Simulation summary

Within transition-state theory on rev-vdW-DF2//r2SCAN+rVV10, the reaction MoO2Cl2 → MoO2Cl* + Cl* on OH-terminated wurtzite ZnO(0001) with a bridging hydroxyl density of 5.6 nm⁻² (1.08 nm² slab cell, gas phase at 10 Pa) (remark: this method missed its lab check on sticking probabilities; a higher saddle may lie on the way; a lower path may exist; includes a rearrangement of the surface; other bonds change too; the polar slab has an unscreened field) is found to have an Arrhenius Ea of the reaction from the adsorbed state at 250 °C of 0.20 eV, a log10(k/s⁻¹) from the adsorbed state at 250 °C of 10.7 and a log10 of the forward rate per site in s⁻¹ at 250 °C, ignoring the reverse reaction of 4.2.
Within one-shot HSE06 on r2SCAN+rVV10 orbitals and geometries, an unsupported (110) nanosheet comprising 6 cationic layers of t-HfO2 (P42/nmc) (orientation given for a 3.6 × 3.6 × 5.2 Å bulk cell, each surface with 2 NH in place of 2 O per 26 Å²) (remark: not checked against measurements; it may have no barrier to the lower form; the bare film was held to its symmetry; sensitive to the arrangement of H; only metastable) is found to have an IP − IP_bare (each from the bulk valence band edge and averaged over both faces) of -1.75 eV.
SiI4 adsorbed on Si(100)-(2×1), with one Cl on each dimer atom (coverage 0.85 per nm², intact) was studied in HSE06-D3//r2SCAN+rVV10 (remark: not checked against measurements), where its binding energy to the surface (negative if bound) equals -0.60 eV.
Within r2SCAN, a Ga atom (neighbours O at 1.86, 1.87, 1.91 and 2.01 Å; nearest metal Zn at 2.91 Å; 5.91 Å from the defect) at an O vacancy holding one H (charge 0; as H on metal; the missing O was bonded to 2 Ga and 1 Zn; nearest metals Ga at 1.8 Å, Zn at 2.0 Å, Ga at 2.9 Å, Zn at 3.0 Å and Zn at 3.1 Å) in gallium zinc oxide (amorphous, 1 Ga per 1 Zn) (remark: not checked against measurements; a learned potential made the glass; this method's Ga and In couplings were 30 to 70% too small in two measured radicals; the isotropic part lacks core polarization; this form is never the stable one in HSE06) is found to have an isotropic average Tr(A)/3 of the ⁶⁹Ga hyperfine tensor of 61.7 MHz, a principal hyperfine parameter Aii(⁶⁹Ga), smallest by absolute value of 59.4 MHz, a principal value of A(⁶⁹Ga) with the second-largest magnitude of 59.5 MHz and a ⁶⁹Ga hyperfine coupling Azz (largest-magnitude principal value) of 66.4 MHz.